Q: What does GW (G0W0@PBE) give for ordered Sc0.5Al0.5N in R3m (16 GPa)?
A: The computed band gap is 4.1 eV.

Q: What does r2SCAN meta-GGA give for Li2GeSe3 in Cc?
A: The computed band gap is 2.1 eV.

Task: estimate the r2SCAN meta-GGA result for calcium lanthanum tin nitride (CaLa2SnN) in P4/mmm.
Answer: computed band gap 0.0 eV

Q: What does HSE12s give for NaGaGeBrCl5 in P1?
A: The computed band gap is 3.4 eV.